First-principles data

Formula	Symmetry	Method	Mean electron effective mass [electron masses]
Se2TeZn3	I-4m2	r²SCAN+SOC	0.11
Al2As3Ga3PSb	C2	DFT (PBEsol)	0.07
O8Si3Sn	P3m1	DFT (PBEsol)	0.77
Ga2MnWO8	Cmmm	HSE06 hybrid DFT	0.47